formula, space group, functional, calculated minimum vertical band gap [eV], harmonic mean of the directional hole effective masses [m0]
Bi2SSe2, R3m, HSE06+D3, 1.257, 0.946